{"formula": "gas-phase reaction Co(EtCp)2 → Co(EtCp) + EtCp", "xc": "a collision-limit estimate on r²SCAN-D4//PBE0-D3(BJ)", "remark": "not checked against measurements; a ground state's spin is unsure", "log10 of an upper bound on the high-pressure rate constant in s⁻¹ (200 °C)": -21.5, "log10 of an upper bound on the high-pressure rate constant in s⁻¹ (300 °C)": -14.1, "log10 of an upper bound on the high-pressure rate constant in s⁻¹ (400 °C)": -8.8}
{"formula": "gas-phase reaction MoCl3(NH2)2 → MoCl3(NH2) + NH2", "xc": "a collision-limit estimate on r²SCAN-D4//PBE0-D3(BJ)", "remark": "not checked against measurements", "log10 of an upper bound on the high-pressure rate constant in s⁻¹ (200 °C)": -7.4, "log10 of an upper bound on the high-pressure rate constant in s⁻¹ (300 °C)": -2.8, "log10 of an upper bound on the high-pressure rate constant in s⁻¹ (400 °C)": 0.5}
{"formula": "gas-phase reaction Pd(thd)2 → Pd(thd) + thd", "case": "thd: 2,2,6,6-tetramethyl-3,5-heptanedionato", "xc": "a collision-limit estimate on ωB97M(2)//PBE0-D3(BJ)", "remark": "not checked against measurements", "log10 of an upper bound on the high-pressure rate constant in s⁻¹ (200 °C)": -18.5, "log10 of an upper bound on the high-pressure rate constant in s⁻¹ (300 °C)": -11.2, "log10 of an upper bound on the high-pressure rate constant in s⁻¹ (400 °C)": -6.0}
{"formula": "gas-phase reaction Cu(hfac)2(NHMe2) → Cu(hfac)2 + HNMe2", "case": "hfac: hexafluoroacetylacetonato", "xc": "a collision-limit estimate on PBE0-D3(BJ)", "remark": "not checked against measurements", "log10 of an upper bound on the high-pressure rate constant in s⁻¹ (200 °C)": 9.6, "log10 of an upper bound on the high-pressure rate constant in s⁻¹ (300 °C)": 11.1, "log10 of an upper bound on the high-pressure rate constant in s⁻¹ (400 °C)": 12.1}
{"formula": "gas-phase reaction AsH2(NHtBu) → AsH2 + NHtBu", "xc": "a collision-limit estimate on ωB97M(2)//PBE0-D3(BJ)", "remark": "not checked against measurements", "log10 of an upper bound on the high-pressure rate constant in s⁻¹ (200 °C)": -9.2, "log10 of an upper bound on the high-pressure rate constant in s⁻¹ (300 °C)": -4.3, "log10 of an upper bound on the high-pressure rate constant in s⁻¹ (400 °C)": -0.9}
{"formula": "the gas-phase reaction PMe2(NiPr2) → PMe2 + NiPr2", "xc": "a collision-limit estimate on CCSD(T)//PBE0-D3(BJ)", "remark": "not checked against measurements", "log10 of an upper bound on the high-pressure rate constant in s⁻¹ (200 °C)": -11.0, "log10 of an upper bound on the high-pressure rate constant in s⁻¹ (300 °C)": -5.6, "log10 of an upper bound on the high-pressure rate constant in s⁻¹ (400 °C)": -1.7}
{"formula": "the gas-phase reaction [Ca(NH2)2]2 → 2 Ca(NH2)2", "xc": "a collision-limit estimate on r²SCAN-D4//PBE0-D3(BJ)", "remark": "not checked against measurements", "log10 of an upper bound on the high-pressure rate constant in s⁻¹ (200 °C)": -11.9, "log10 of an upper bound on the high-pressure rate constant in s⁻¹ (300 °C)": -6.4, "log10 of an upper bound on the high-pressure rate constant in s⁻¹ (400 °C)": -2.5}
{"formula": "the gas-phase reaction GeH2Et2 → GeHEt2 + H", "xc": "a collision-limit estimate on r²SCAN-D4//PBE0-D3(BJ)", "remark": "not checked against measurements", "log10 of an upper bound on the high-pressure rate constant in s⁻¹ (200 °C)": -20.8, "log10 of an upper bound on the high-pressure rate constant in s⁻¹ (300 °C)": -14.2, "log10 of an upper bound on the high-pressure rate constant in s⁻¹ (400 °C)": -9.5}
{"formula": "gas-phase reaction AlH3(PH3) → AlH3 + PH3", "xc": "a collision-limit estimate on PBE0-D3(BJ)", "remark": "not checked against measurements", "log10 of an upper bound on the high-pressure rate constant in s⁻¹ (200 °C)": 8.8, "log10 of an upper bound on the high-pressure rate constant in s⁻¹ (300 °C)": 10.1, "log10 of an upper bound on the high-pressure rate constant in s⁻¹ (400 °C)": 10.9}
{"formula": "the gas-phase reaction AsMe2(SH) → AsMe2 + SH", "xc": "a collision-limit estimate on PBE0-D3(BJ)", "remark": "not checked against measurements", "log10 of an upper bound on the high-pressure rate constant in s⁻¹ (200 °C)": -12.3, "log10 of an upper bound on the high-pressure rate constant in s⁻¹ (300 °C)": -7.1, "log10 of an upper bound on the high-pressure rate constant in s⁻¹ (400 °C)": -3.5}
{"formula": "gas-phase reaction CuCp(NH3) → CuCp + NH3", "xc": "a collision-limit estimate on PBE0-D3(BJ)", "remark": "not checked against measurements", "log10 of an upper bound on the high-pressure rate constant in s⁻¹ (200 °C)": -0.3, "log10 of an upper bound on the high-pressure rate constant in s⁻¹ (300 °C)": 2.5, "log10 of an upper bound on the high-pressure rate constant in s⁻¹ (400 °C)": 4.5}
{"formula": "gas-phase reaction Zr(NMe2)3(SMe) → Zr(NMe2)3 + SMe", "xc": "a collision-limit estimate on ωB97M(2)//PBE0-D3(BJ)", "remark": "not checked against measurements", "log10 of an upper bound on the high-pressure rate constant in s⁻¹ (200 °C)": -23.0, "log10 of an upper bound on the high-pressure rate constant in s⁻¹ (300 °C)": -15.7, "log10 of an upper bound on the high-pressure rate constant in s⁻¹ (400 °C)": -10.6}
{"formula": "gas-phase reaction CoCl2(tmeda) → CoCl(tmeda) + Cl", "case": "tmeda: tetramethylethylenediamine", "xc": "a collision-limit estimate on CCSD(T)//PBE0-D3(BJ)", "remark": "not checked against measurements; the program warned about an electronic state", "log10 of an upper bound on the high-pressure rate constant in s⁻¹ (200 °C)": -29.0, "log10 of an upper bound on the high-pressure rate constant in s⁻¹ (300 °C)": -21.0, "log10 of an upper bound on the high-pressure rate constant in s⁻¹ (400 °C)": -15.4}
{"formula": "the gas-phase reaction LaCl3(OH2) → LaCl3 + H2O", "xc": "a collision-limit estimate on PBE0-D3(BJ)", "remark": "not checked against measurements", "log10 of an upper bound on the high-pressure rate constant in s⁻¹ (200 °C)": 6.6, "log10 of an upper bound on the high-pressure rate constant in s⁻¹ (300 °C)": 8.3, "log10 of an upper bound on the high-pressure rate constant in s⁻¹ (400 °C)": 9.5}
{"formula": "the gas-phase reaction Hf(NMe2)2 → Hf(NMe2) + NMe2", "xc": "a collision-limit estimate on r²SCAN-D4//PBE0-D3(BJ)", "remark": "not checked against measurements", "log10 of an upper bound on the high-pressure rate constant in s⁻¹ (200 °C)": -22.1, "log10 of an upper bound on the high-pressure rate constant in s⁻¹ (300 °C)": -14.9, "log10 of an upper bound on the high-pressure rate constant in s⁻¹ (400 °C)": -9.8}
{"formula": "gas-phase reaction Mo(CO)5(N2) → Mo(CO)4(N2) + CO", "xc": "a collision-limit estimate on CCSD(T)//PBE0-D3(BJ)", "remark": "not checked against measurements", "log10 of an upper bound on the high-pressure rate constant in s⁻¹ (200 °C)": 1.5, "log10 of an upper bound on the high-pressure rate constant in s⁻¹ (300 °C)": 4.5, "log10 of an upper bound on the high-pressure rate constant in s⁻¹ (400 °C)": 6.6}